Calculated properties

Within PET-MAD-S 1.6 (machine-learned potential), Nb6ReAl in Pm-3 is found to have an enthalpy of formation of -0.18 eV per atom.

rhombohedral PtSr2Zn in R3m was studied in LDA, where its enthalpy of formation equals -0.58 eV per atom.

Within r²SCAN, hexagonal AuC2Hf4P in P-6m2 is found to have an enthalpy of formation of -1.04 eV per atom.

orthorhombic Ga2LaY in Amm2 was studied in PBEsol+SOC (remark: doubtful: it includes the strain energy of another functional's geometry), where its enthalpy of formation equals -0.62 eV per atom.